According to LDA, a sheet of InGaSe2 (two layers, turned 180°, Se over In) (remark: doubtful) has an electron affinity of 4.81 eV.
At the PBEsol level, Nb1 Ni3 (space group No. 59) shows a DOS within ~0.4 eV of EF of 0.698 states/eV per atom.
At the LDA (VWN) level, MoReS2Se2 (space group Cm) shows a DOS within ~0.4 eV of EF of 0.396 states/eV per atom.
At the MACE-MPA-0+D3(BJ) (machine-learned potential) level, Cl8 Hf1 Zr1 (space group No. 3) (1 + 1 superlattice) shows a bulk modulus B of 14 GPa.
At the HSEsol level, a freestanding sheet of tin(IV) oxide (two layers, parallel, O over O) shows a calculated smallest valence-to-conduction band gap at the same k-point of 4.354 eV.
At the rev-vdW-DF2 level, a freestanding sheet of I1 N1 Nb1 (two layers, parallel, I over Nb) shows an electron work function of 3.80 eV.
At the HSE06 level, a freestanding sheet of platinum(IV) selenide (two layers, turned 180°, Se over Se) shows a calculated smallest valence-to-conduction band gap at the same k-point of 1.640 eV.
According to HSE03, a sheet of CoO2 (two layers, turned 180°, O over O) has a net spin moment of 0.33 Bohr magnetons per atom.
At the r²SCAN+D3(BJ) level, a freestanding sheet of indium(II) telluride (two layers, parallel, Te over Te) shows an electron affinity of 3.83 eV.
According to MACE-MPA-0+D3(BJ) (machine-learned potential), Cd1 Se1 Te1 Zn1 (space group No. 156) has a mean atomic volume of 28.6 A^3/atom.
At the HSE06@PBE level, a freestanding sheet of germanium(II) selenide (two layers, turned 180°, Ge over Ge) (remark: doubtful) shows a valence band maximum below the vacuum level of 5.86 eV.
At the PBEsol level, Ag3 Au3 In2 (space group No. 187) (remark: doubtful: the average over energy may be far from the value at the Fermi level itself, and can even change the other way) shows a DOS within ~0.4 eV of EF of 0.311 states/eV per atom.
At the PBEsol level, C1 N1 Zr2 (space group No. 187) shows a ΔHf of -1.33 eV atom⁻¹.
At the MACE-MPA-0 (machine-learned potential) level, Al1 In1 P1 Sb1 (space group No. 156) shows a mean atomic volume of 27.5 A^3/atom.
At the LDA level, Al1 Cu2 In1 O4 (space group No. 156) (2 + 2 superlattice) (remark: doubtful: it includes the strain energy of another functional's geometry) shows a ΔHf of -1.42 eV atom⁻¹.
According to MACE-MPA-0 (machine-learned potential), Pd2Fe2CoPtNi2 (space group Pmmm) (1 + 1 superlattice) has a VRH shear modulus G of 86.39 GPa and a Hill-averaged Young's modulus of 224.9 GPa.
At the LDA level, a sheet of Ge2Sb2S5 (two layers, parallel, S over a deeper S) shows a valence band maximum below the vacuum level of 5.63 eV.
At the PET-OMat-S (machine-learned potential) level, MoGeSi (space group Cmmm) shows a ΔHf of -0.27 eV atom⁻¹.
At the PBE level, C2 Cr1 Fe1 (space group No. 187) (remark: doubtful) shows a largest local spin magnetic moment μ_spin of 1.300 Bohr magnetons.
At the LDA level, MgCdZn2O4 (space group P-4m2) (1 + 1 superlattice) shows an elastic stiffness constant C33 of 162.3 GPa, an elastic stiffness constant C44 of 46.46 GPa, a Poisson's ratio from the Hill-averaged bulk and shear moduli of 0.394, a longitudinal sound speed in the polycrystalline material of 5.769 km s⁻¹, a polycrystalline transverse sound velocity of 2.409 km s⁻¹ and a θD^el of 350.6 K.
At the LDA level, a sheet of GeC (two layers, turned 180°, C over Ge) shows a bilayer E_bind per unit area of 0.239 J/m^2.
According to LDA, tantalum(III) nitride (space group No. 109) has a hole conductivity effective mass (directional harmonic mean) of 0.170 m_e.
According to PBE, strontium titanium trioxide (space group No. 99) has a CBM effective mass of 0.61 m_e. In experiments on SrTiO3 (phase not stated), the electron mass is 5 m_e (1.4e+20 carriers per cm³, 0.3 to 4 K, density-of-states, all ellipsoids, n-type, electronic heat capacity).
At the PBEsol level, Mo1 Nb1 Si4 Ti1 V1 (space group No. 25) (1 + 1 superlattice) shows an average nearest-neighbor distance around Mo (CN = 10) of 2.702 Å.
At the rSCAN level, Ge1 O8 Si1 Zr2 (space group No. 82) shows a hole conductivity effective mass (directional harmonic mean) of 1.558 m_e.
According to r2SCAN, Co2 Hf1 (space group No. 227) has a lattice constant a of 6.789 Å, a theoretical density of 12.58 g cm⁻³, a mean distance to the closest neighbouring atom of 2.538 Å and an average nearest-neighbor distance around Hf (CN = 16) of 2.846 Å. Measurements on it find a = 6.896 Å (C15, 298 K).
At the LDA (VWN) level, a sheet of Al2GeI2 (two layers, turned 180°, I over Al) shows a DOS within ~0.2 eV of EF of 0.219 states/eV per atom.
At the MACE-MPA-0 (machine-learned potential) level, hafnium titanate (space group No. 113) (2 + 2 superlattice) shows a mean atomic volume of 11.7 A^3/atom.
At the LDA level, Al1 In1 N6 Sc4 (space group No. 59) (2 + 2 superlattice) (remark: doubtful: it includes the strain energy of another functional's geometry) shows a ΔHf of -1.77 eV atom⁻¹.
At the PET-OMat-S (machine-learned potential) level, As1 Br1 Ca1 Mg1 (space group No. 25) shows a bulk modulus B of 23 GPa.
According to r2SCAN, Ge1 Rh2 Si1 (space group No. 26) (1 + 1 superlattice) has a DOS within ~0.4 eV of EF of 0.352 states/eV per atom.
According to PET-OMAD-S (machine-learned potential), Cd1 Mg1 S2 (space group No. 122) has a ΔHf of -1.03 eV atom⁻¹.